r2SCAN gives PdAgGa2 (space group C2/m) a crystallographic density D_x of 8.91 g/cm³, a decomposition energy (negative if stable) of 21 meV atom⁻¹, an atomisation energy per atom of 3.48 eV/atom and a N(E_F) of 0.27 per eV per atom.
r²SCAN+U+rVV10 predicts that Br2 Co2 O5 Sr3 (space group Imm2, no. 44) has a crystallographic density D_x of 5.27 g/cm³ and a decomposition energy (negative if stable) of 21 meV atom⁻¹.